Computed values

Within r2SCAN+rVV10, protactinium pentoxide (Ima2, #46) is found to have an energy of formation of -3.86 eV per atom.